At the r2SCAN+rVV10 level, MgSc3NOF12 (R3m, no. 160) shows an E_f of -3.53 eV atom⁻¹.